Q: What does r2SCAN give for cubic molybdenum manganese nitride (MoMn3N) (Pm-3m, no. 221)?
A: The theoretical VBM–CBM gap is 0.0 eV.

Task: estimate the HSE06 result for orthorhombic AgHg2PO4 (Pbam, no. 55).
Answer: theoretical VBM–CBM gap 2.4 eV

Q: What does HSE06 give for tetragonal strontium lead fluoride (SrPbF4) (P4/mmm, no. 123)?
A: The theoretical VBM–CBM gap is 5.6 eV.

Q: What does HSE06 give for monoclinic V2SeS3 (Pm, no. 6)?
A: The theoretical VBM–CBM gap is 0.0 eV.

Q: What does HSE06 give for La2AgS4 (P21/c)?
A: The theoretical VBM–CBM gap is 2.7 eV.

Task: estimate the HSE06 result for trigonal Nb3TeICl6 (P3m1, no. 156).
Answer: theoretical VBM–CBM gap 1.6 eV

Task: estimate the r2SCAN result for monoclinic Y2NiRh intermetallic (P21/m, no. 11).
Answer: theoretical VBM–CBM gap 0.0 eV

Q: What does r2SCAN+rVV10 give for C8H3ClN3OS4 (Pna21)?
A: The theoretical VBM–CBM gap is 0.0 eV.